Compound & Symmetry & Functional & Result & experiment \\
\hline
trigonal Sr₆N₃HCl₂ & P3̄m1 & r2SCAN shifted to the HSE06 gap & ordinary index no at 589 nm (E ⊥ c) 2.21; n (E ∥ c, λ = 589 nm) 2.25 & - \\
monoclinic PbLaO₂(NO₃) & Cm & r2SCAN+rVV10 shifted to the HSE06 gap & refractive index for 589 nm light polarised at an angle of 26° to the a-axis 1.95; refractive index at 589 nm at 33° to the c axis 2.10; index of refraction along b at a wavelength of 589 nm 2.13 & - \\
monoclinic CmSeBr & P2₁/c & r2SCAN+rVV10 shifted to the HSE06 gap & refractive index at 589 nm nearly normal to the bc plane 2.36; refractive index at 589 nm at 4° to the c axis 2.56; index of refraction along b at a wavelength of 589 nm 2.57 & - \\
BiSiTe3 & P-31m & r2SCAN shifted to the HSE06 gap + spin-orbit coupling & ordinary index no at 589 nm (E ⊥ c) 4.19; n (E ∥ c, λ = 589 nm) 4.70 & - \\
trigonal RbSc(SeO₄)₂ & P3̄ & r2SCAN shifted to the HSE06 gap & ordinary index no at 589 nm (E ⊥ c) 1.67; n (E ∥ c, λ = 589 nm) 1.68 & - \\
tetragonal CaBe₂N₂ & I4/mcm & r2SCAN shifted to the HSE06 gap & ordinary index no at 589 nm (E ⊥ c) 2.15; n (E ∥ c, λ = 589 nm) 2.23 & - \\
triclinic C₃BiH₉ & P1̄ & r2SCAN+rVV10 shifted to the HSE06 gap & refractive index at 589 nm at 26° to the c axis 1.85; refractive index for 589 nm light polarised at an angle of 47° to the a-axis 1.89; n(589 nm) at 26° from the b axis 1.93 & - \\
SrAg2(CO3)2 & P-3 & r2SCAN+rVV10 shifted to the HSE06 gap & ordinary index no at 589 nm (E ⊥ c) 1.79; n (E ∥ c, λ = 589 nm) 1.67 & - \\
Ca4CrN4 & P-1 & r2SCAN shifted to the HSE06 gap & refractive index for 589 nm light polarised at an angle of 8° to the a-axis 2.52; RI (λ = 589 nm, close to the ac-plane normal) 2.96; refractive index at 589 nm at 8° to the c axis 3.19 & - \\
monoclinic LaCuMgFeO₆ & Pc & r2SCAN+U shifted to the HSE06 gap & refractive index at 589 nm normal to the ab plane 2.50; index of refraction along b at a wavelength of 589 nm 3.87; a-axis refractive index at 589 nm 3.75 & - \\
SrMg2Bi2 & C2/m & r2SCAN+rVV10 shifted to the HSE06 gap & index of refraction along b at a wavelength of 589 nm 4.25; refractive index at 589 nm at 36° to the c axis 4.59; refractive index for 589 nm light polarised at an angle of 51° to the a-axis 5.63 & - \\
monoclinic HgNp₂Br₈ & C2/m & r2SCAN+rVV10 shifted to the HSE06 gap & refractive index at 589 nm at 43° to the c axis 2.01; index of refraction along b at a wavelength of 589 nm 2.23; refractive index for 589 nm light polarised at an angle of 13° to the a-axis 2.44 & - \\
monoclinic TlPb₂TaO₆ & C2/m & r2SCAN shifted to the HSE06 gap & index of refraction along b at a wavelength of 589 nm 2.50; refractive index at 589 nm at 3° to the c axis 2.53; refractive index at 589 nm nearly normal to the bc plane 2.58 & - \\
trigonal YAg₂ScO₄ & P3̄m1 & r2SCAN shifted to the HSE06 gap & ordinary index no at 589 nm (E ⊥ c) 2.25; n (E ∥ c, λ = 589 nm) 2.14 & - \\
monoclinic C₁₄H₁₃N₃O₃S & P2₁ & r2SCAN+rVV10 shifted to the HSE06 gap & refractive index for 589 nm light polarised at an angle of 40° to the a-axis 1.73; index of refraction along b at a wavelength of 589 nm 1.82; refractive index at 589 nm at 13° to the c axis 1.94 & - \\
monoclinic NiC₄O₄·6H₂O & P2₁/c & r2SCAN+U+rVV10 shifted to the HSE06 gap & index of refraction along b at a wavelength of 589 nm 1.57; refractive index at 589 nm at 25° to the c axis 1.59; refractive index for 589 nm light polarised at an angle of 30° to the a-axis 1.80 & - \\
triclinic MgV₆O₅F₁₉ & P1 & r2SCAN+U+rVV10 shifted to the HSE06 gap & refractive index at 589 nm at 32° to the c axis 1.83; refractive index for 589 nm light polarised at an angle of 37° to the a-axis 1.86; n(589 nm) at 16° from the b axis 2.03 & - \\
rhombohedral SrHTe & R3m & r2SCAN+rVV10 shifted to the HSE06 gap & ordinary index no at 589 nm (E ⊥ c) 2.49; n (E ∥ c, λ = 589 nm) 2.57 & - \\
monoclinic ordered Cd₀.₅Zn₀.₅O & P2₁ & r2SCAN shifted to the HSE06 gap & refractive index at 589 nm normal to the ab plane 2.30; index of refraction along b at a wavelength of 589 nm 2.31; a-axis refractive index at 589 nm 2.36 & - \\
triclinic C₁₅H₁₅Br₂NO₄ & P1̄ & r2SCAN+rVV10 shifted to the HSE06 gap & refractive index for 589 nm light polarised at an angle of 18° to the a-axis 1.53; RI (λ = 589 nm, close to the ac-plane normal) 1.86; refractive index at 589 nm at 22° to the c axis 1.95 & - \\
monoclinic Ag₃GeF₉ & C2/c & r2SCAN shifted to the HSE06 gap & refractive index at 589 nm at 30° to the c axis 0.62; index of refraction along b at a wavelength of 589 nm 1.39; refractive index for 589 nm light polarised at an angle of 39° to the a-axis 1.95 & - \\
monoclinic Li₂Be₂S₃ & C2/c & r2SCAN shifted to the HSE06 gap & n (E ∥ c, λ = 589 nm) 2.19; index of refraction along b at a wavelength of 589 nm 2.19; RI (589 nm, ⊥ bc plane) 2.21 & - \\
trigonal Ag₂FeScO₄ & P3̄m1 & r2SCAN+U shifted to the HSE06 gap & ordinary index no at 589 nm (E ⊥ c) 2.55; n (E ∥ c, λ = 589 nm) 2.39 & - \\
tetragonal Li₂GaBS₄ & I4̄ & r2SCAN shifted to the HSE06 gap & ordinary index no at 589 nm (E ⊥ c) 2.29; n (E ∥ c, λ = 589 nm) 2.30 & - \\
triclinic ordered Hf₀.₂₅Ti₀.₇₅O₂ & P1̄ & r2SCAN shifted to the HSE06 gap & index of refraction along b at a wavelength of 589 nm 2.35; refractive index for 589 nm light polarised at an angle of 15° to the a-axis 2.46; refractive index at 589 nm at 12° to the c axis 2.49 & - \\
monoclinic LiTl₃Ce₂S₆ & C2/m & r2SCAN+rVV10 shifted to the HSE06 gap & index of refraction along b at a wavelength of 589 nm 3.41; refractive index for 589 nm light polarised at an angle of 9° to the a-axis 3.41; refractive index approximately perpendicular to (001) at a wavelength of 589 nm 3.45 & - \\
orthorhombic Ta₃O₇F & Cmmm & r2SCAN shifted to the HSE06 gap & a-axis refractive index at 589 nm 2.08; index of refraction along b at a wavelength of 589 nm 2.08; n (E ∥ c, λ = 589 nm) 2.47 & - \\
ScGeF7 & P21/m & r2SCAN shifted to the HSE06 gap & refractive index for 589 nm light polarised at an angle of 8° to the a-axis 1.47; refractive index approximately perpendicular to (001) at a wavelength of 589 nm 1.49; index of refraction along b at a wavelength of 589 nm 1.49 & - \\
KBaTiF6 & C2/c & r2SCAN+U shifted to the HSE06 gap & refractive index at 589 nm at 14° to the c axis 1.44; refractive index for 589 nm light polarised at an angle of 14° to the a-axis 1.46; index of refraction along b at a wavelength of 589 nm 1.46 & - \\
rhombohedral Tl₃NbSe₃S & R3m & r2SCAN+rVV10 shifted to the HSE06 gap & ordinary index no at 589 nm (E ⊥ c) 3.16; n (E ∥ c, λ = 589 nm) 3.15 & - \\
orthorhombic NaB(OH)₄ & P2₁2₁2₁ & r2SCAN shifted to the HSE06 gap & a-axis refractive index at 589 nm 1.49; index of refraction along b at a wavelength of 589 nm 1.50; n (E ∥ c, λ = 589 nm) 1.51 & NaB(OH)4 (P-1): refractive index 1.484 (at 589 nm, greatest principal value), refractive index 1.473 (at 589 nm, middle principal value) \\
orthorhombic Ca₃InAs₃ & Pnma & r2SCAN+rVV10 shifted to the HSE06 gap & a-axis refractive index at 589 nm 3.65; index of refraction along b at a wavelength of 589 nm 3.56; n (E ∥ c, λ = 589 nm) 3.80 & - \\